Simulation summary

- Pb2RuScO6 (space group P2_1/c), neutral scandium-on-lead antisite defect, 40-atom cell: HSEsol (remark: not the ground state) net μ_spin per cell 11 μB, maximum atom-resolved spin moment 1.648 μB